DFT results

phenacite-type Ge3N4, Ni_Ge, 8.33% Ni by B3PW91 (remark: doubtful: the moment doesn't fit the electron count, so bands are partly filled on this k-mesh) -> computed maximum gap around the Fermi energy 1.063 eV, computed highest occupied to lowest unoccupied eigenvalue gap 0.000 eV, total spin magnetic moment of the cell 3 μB, maximum atom-resolved spin moment 1.814 μB
Cd4Zn4S5Te3 in P3m1, neutral Te vacancy (next to 1 Cd and 3 Zn), 48-atom cell by HISS -> computed maximum gap around the Fermi energy 1.064 eV, computed highest occupied to lowest unoccupied eigenvalue gap 1.064 eV